Calculated properties

## the reaction NbI5* → NbI4* + I* on Si-terminated NbSi2(10-12) precovered with 6.5 CH3 per nm², 1.53 nm² cell
rev-vdW-DF2 results
remark: the barrier may be far too high, as the path may not begin at the reactant's lowest pose; the surface itself rearranges; the layer rearranges into a higher form than its reference, and a lower one may exist; may include a further rebuilding of the surface
Nb-I distance in the transition state (breaking bond): 3.41 Å
magnitude of the transition state's imaginary frequency (rigid slab): 30 cm-1
net Bader charge on the adsorbate in the transition state: -0.81 e
zero-point correction to the forward barrier: 0.00 eV